{"formula": "hafnium zirconate", "sg": "Pc", "case": "neutral Hf self-interstitial, 24-atom cell", "xc": "GGA-PBE", "largest host-atom relaxation distance [Å]": 0.282}
{"formula": "CoPtGe2", "sg": "Pmn21", "xc": "MACE-MPA-0 (machine-learned potential)", "Hill shear modulus [GPa]": 60.15, "Young's modulus (Voigt–Reuss–Hill average) [GPa]": 158.6, "Poisson's ratio (Hill)": 0.318, "polycrystalline longitudinal sound velocity [km/s]": 4.519, "isotropic aggregate VS [km/s]": 2.335, "Debye temperature from elastic constants [K]": 315.4}
{"formula": "indium metal", "case": "thin film exposing the (001) face, about 13 Å thick, with Al for the outermost In", "xc": "GGA-PBE", "vacuum work function [eV]": 4.0}
{"formula": "theta-aluminium oxide", "sg": "C2/m", "case": "(001) face, 16.5 Å film", "xc": "HSE06@PBE", "calculated energy gap [eV]": 4.6, "expt.": "bulk Al2O3 (θ, C2/m): band gap = 7.4 eV"}
{"formula": "NaLiTa₂O₆", "sg": "R3", "xc": "GGA-PBEsol", "mean electronic dielectric constant ε∞": 3.982, "polarization-averaged long-wavelength refractive index": 1.996, "linear birefringence (e-ray index minus o-ray index)": -0.359}
{"formula": "GeSi5N8", "sg": "I-4", "case": "Bi substituting for Si (site 1 of 2), 1 in 10", "xc": "GGA-PBEsol", "remark": "doubtful: the moment doesn't fit the electron count, so bands are partly filled on this k-mesh", "net spin magnetization integrated over the cell [Bohr magnetons]": 0.874, "largest on-site spin moment [Bohr magnetons]": 0.122}
{"formula": "Ta₅NbC₆", "sg": "Pmmm", "xc": "PW91", "average DOS within approximately ±0.4 eV of the Fermi level [states/eV per atom]": 0.314}
{"formula": "SnGe7Se5Te3", "sg": "Pm", "xc": "DFT-LDA", "remark": "doubtful: it includes the strain energy of another functional's geometry", "formation enthalpy [eV per atom]": -0.1}
{"formula": "β-magnesium diphosphate", "sg": "C2/m", "case": "(110) face, 15.0 Å film", "xc": "GGA-PBEsol", "surface formation energy [J m⁻²]": 0.5}
{"formula": "In₂GaAl₂As₅", "sg": "R3m", "case": "(112̄0) face, 4.1 Å film", "xc": "GGA-PBEsol", "valence band maximum below the vacuum level [eV]": 5.4}
{"formula": "Sn₂Si₃C₄Ge", "sg": "P3m1", "case": "neutral antisite Ge on the C sublattice (next to 1 Si), 40-atom cell", "xc": "r²SCAN", "average DOS within approximately ±0.4 eV of the Fermi level [states/eV per atom]": 0.074}
{"formula": "TiMoN2", "case": "(10-10) film, about 7 Å thick, with P for the outermost N", "xc": "PW91", "vacuum work function [eV]": 5.0}
{"formula": "WMoN2", "sg": "Imm2", "case": "(100) surface, 4.3 Å film", "xc": "r²SCAN", "remark": "doubtful: it includes the strain energy of another functional's geometry", "surface formation energy [J m⁻²]": 2.2}
{"formula": "B₃N₂P", "sg": "P3m1", "case": "S at the N position (site 2 of 2), 1 in 8", "xc": "r²SCAN", "remark": "doubtful", "substitution energy E_sub [eV]": 3.6}
{"formula": "titanium digermanide", "case": "thin film exposing the (001) face, about 11 Å thick, with Nb for the outermost Ti", "xc": "DFT-LDA", "vacuum work function [eV]": 4.3}
{"formula": "Rh₂CdPb₃", "sg": "Fmm2", "xc": "SevenNet-0 (machine-learned potential)", "formation enthalpy [eV per atom]": -0.1}